When WCu3 (Pm-3m) (on the lattice of WRu3) is calculated with AM05, the density of electronic states g(E) within roughly 0.2 eV on either side of the Fermi level is 1.665 states/eV per atom, the average band velocity magnitude at E_F is 1.908 10⁵ m/s, the spin polarisation in the vicinity of the Fermi level is -26.26 % and the maximum site-projected spin moment is 0.583 μ_B.
We ran DFT-HSE06 on rhombohedral Bi (R-3m, rhombohedral) (+3% [1-100] uniaxial strain, lateral dimensions fixed) and found that its density of electronic states g(E) within roughly 0.2 eV on either side of the Fermi level is 0.054 states/eV per atom, its energy relative to the unstrained structure is 7.322 meV atom⁻¹ and its stress along the uniaxial loading direction (positive for tension) is 2.084 GPa.
We ran DFT-PBEsol on In5N2PSbAs (Cm, monoclinic) and found that its density of electronic states g(E) within roughly 0.2 eV on either side of the Fermi level is 0.143 states/eV per atom.
We ran DFT-r2SCAN on SnGe (C2/m, monoclinic) (remark: doubtful: it relaxed to a cell whose proportions differ from the given one's by over 8%) and found that its density of electronic states g(E) within roughly 0.2 eV on either side of the Fermi level is 0.361 states/eV per atom, its average band velocity magnitude at E_F is 10.09 10⁵ m/s, its direction-averaged Drude plasma frequency is 7.384 eV and its bulk resistivity × MFP, directional mean is 11.21 10⁻¹⁶ Ω m².